Simulation summary

We ran DFT-HSE06 on MgIn2P2 [R-3m] and found that its calculated bandgap is 0.00 eV.
We ran HSE06+D3(BJ) on BiSb3P4Se4 [P1] (on the lattice of BiSb3P4S4) and found that its calculated bandgap is 1.00 eV.
We ran r2SCAN+SOC on CdZnZrSc [I4/mmm] and found that its calculated bandgap is 0.00 eV.
When ZnHg₂Cd₂S₅ [R3m] is calculated with HISS, the calculated bandgap is 1.60 eV.
When InSe [C2/m] (ε_biax = +0.75% in the (100) plane) is calculated with r2SCAN+rVV10 (remark: doubtful: it relaxed to a cell whose proportions differ from the given one's by over 8%), the calculated bandgap is 1.27 eV. In the lab, unstrained InSe (layered) shows a band gap of 1.29 eV (indirect).
We ran DD-RSH-CAM on Sb2O3 [P21/c] (-3.6% biaxial strain in the (010) plane) and found that its calculated bandgap is 3.74 eV. Measurements on unstrained Sb2O3 (senarmontite, Fd-3m) find a band gap of 4.2 eV.
When SnPd2Cu [Fm-3m] is calculated with HISS+SOC, the calculated bandgap is 0.00 eV.
We ran GFN1-xTB (tight binding) on CGe₂Si₅ [Pmm2] (remark: doubtful: so small a gap may close between the k-points) and found that its calculated bandgap is 0.03 eV.